DFT results

According to WC, tetragonal intermetallic LaLuZrGa2 (I-4m2, no. 119) has a density of states within about 0.2 eV of the Fermi level of 1.051 states/eV per atom.
According to PET-OMat-S (machine-learned potential), tetragonal intermetallic Ti3WRu4 (P4/mmm, no. 123) has a bulk modulus of 228 GPa.
According to r2SCAN, Ta2V2WCr (P4mm) has a lowest optical phonon at the zone centre (negative if imaginary) of 13.02 cm⁻¹.
At the rSCAN level, tetragonal calcium rhodium silicide (CaRhSi3) (I4mm, no. 107) (on the lattice of CaRhGe3) shows a density of states within about 0.2 eV of the Fermi level of 0.380 states/eV per atom.